zincblende boron nitride, C_{N}-C_{N} associate, charge -1, spin 1/2, about C2v symmetry, nucleus: B with 3 N at 1.56 to 1.59 Å and 1 C at 1.61 Å, 1.61 Å from the atom with the most spin, mean of 2 alike | r2SCAN on HSE06 geometries (remark: in a test radical the isotropic part was over 25% off the all-electron value) | isotropic ¹¹B hyperfine coupling constant 39.4 MHz | b(¹¹B) (A∥ = a + 2b) 8.15 MHz